Simulation summary

iron(III) chloride (FeCl3), two-dimensional structure by GGA-PBE -> largest single-site spin moment (m_max) 3.761 Bohr magnetons
YInGaN3 (space group C2/m), P = 12 GPa by MACE-MPA-0 (machine-learned potential) -> atomic volume 11.9 Å^3/atom
WMo3S3Se5 (space group P3m1), -1.2% (0001) biaxial strain by PBE+D3(BJ) (remark: doubtful: the gap is so narrow that the bands may be inverted) -> electron effective mass 0.63 mₑ
potassium hexafluorobismuthate (KBiF6) (space group P42/mcm) by GGA-PBEsol -> lowest zone-centre optic mode frequency (negative when imaginary) -30.56 cm-1
gamma-TiCu (space group P4/nmm), P = 1.5 GPa by PET-MAD-S 1.6 (machine-learned potential) -> lowest zone-centre optic mode frequency (negative when imaginary) 179.3 cm-1
cubic double perovskite MgSr2TeO6 (space group Fm-3m) by optB88-vdW -> calculated band gap 2.62 eV
Bi2O3 (space group Fdd2) by GGA-PBEsol -> unit-cell parameter a 10.86 Å, unit-cell parameter b 16.96 Å, lattice parameter c 3.554 Å, D_calc 9.459 g/cm^3, average nearest-neighbor distance ⟨dNN⟩ 2.217 Å, minimum first-shell distance around O 2.212 Å [experiment: Bi2O3 (α, P21/c): density 9.39 g/cm³]
PbRuO4 (space group P-421m), -2% (100) biaxial strain by MACE-MPA-0 (machine-learned potential) -> atomic volume 12.8 Å^3/atom
CoAl (space group Pm-3m), on the lattice of CoSi by GGA-PBEsol -> average nearest-neighbor distance ⟨dNN⟩ 2.383 Å, average distance from the Al site to its 8 nearest neighbors 2.383 Å
In3ScAl2N6 (space group P31m), -0.8% uniaxial strain along [11-20] by PET-MAD-S 1.6 (machine-learned potential) -> atomic volume 13.5 Å^3/atom
zirconium orthosilicate (ZrSiO4) (space group Cmmm) by GGA-PBEsol -> lowest zone-centre optic mode frequency (negative when imaginary) 133.7 cm-1, ε∞ (isotropic average) 4.588 [experiment: ZrSiO4 (phase not stated): electronic permittivity 3.8 (from refractive index squared)]
ZrSiC2 (space group P3m1), +1% [1-100] uniaxial strain by GGA-PBE (remark: without LO-TO splitting) -> highest phonon wavenumber at q = 0 (without LO–TO splitting) 826 cm-1